DFT results

witherite (BaCO₃); r2SCAN; net spin moment 0.00 Bohr magnetons per atom
barium copper tin selenide (Ba₃Cu₂Sn₂Se₈) (Fdd2); HSE06; net spin moment 0.00 Bohr magnetons per atom
ScZr2C3 (C2/m); r2SCAN; net spin moment 0.00 Bohr magnetons per atom
WOCl2 (C2/m); HSE06+D3; net spin moment 0.00 Bohr magnetons per atom